DFT results

Calculations on Si: silicon with 2 As added and 3 Si removed, structure 28a9a3 with PBEsol yield an energy from the start of 0.33 eV.